First-principles data

1. Nb-N scission by HCl at an oxidized Nb nitride surface (aqueous, cluster model NbO(OH)2-NHNbO(OH)2), 3 more waters included explicitly, 1 mol dm⁻³ etchant with its components already associated, metal first takes up the new ligand: ωB97M-V/C-PCM//B3LYP-D4 (remark: this method missed its lab check; the metal has fewer neighbors than in many solids, so may react far more easily than its film; the metal may hold too few waters; ωB97M-V's barriers on metals are below measured ones; forms with a further bridge, which can be much lower, were left out) Gibbs energy barrier at 25 °C (largest rise from the reactants or any minimum reached first) 31.5 kJ/mol, log10 of the Eyring rate per bond in s⁻¹ (25 °C, 1 mol/L of preassociated etchant) 7.3
2. a-ZrO2, reaction Zr-O + CH3OH → Zr-OCH3 + H-O of one molecule with one Zr-O bond, before exposure to the molecule, at a single typical 2.05 Å bond, target Zr 6-fold coordinated by O, leaving O 3-fold by Zr at 99° and 125° to the bond: r2SCAN+rVV10 (remark: a learned potential made the glass) Bader charge of the attacked Zr 2.68 e, Bader charge of the leaving O -1.32 e
3. tantalum nitride (TaN) [P-62m], Ca diffusion by exchange with a vacancy, substitutional on the Ta site, paired with a Ta vacancy, chemical potentials limited by the elemental phases or spontaneous vacancy formation, competing compounds neglected: optB86b-vdW on r2SCAN geometries (remark: the same calculation in r2SCAN missed its lab check; may not be converged with the cell's size; diffusion in real samples may be far faster) activation energy of diffusion with equilibrium vacancies (Ta-rich) 7.00 eV, activation energy of diffusion with equilibrium vacancies (N-rich) 4.32 eV
4. splitting of surface-bound MoCl4 into surface-bound MoCl3 and one chlorine adatom on the molybdenum/silicon-terminated (110) face of tetragonal MoSi2: optB88-vdW//rev-vdW-DF2 (remark: the same calculation in rev-vdW-DF2 missed its lab check) activation barrier from the adsorbed reactant 0.63 eV, energy of the transition state relative to the gas-phase reactant -4.36 eV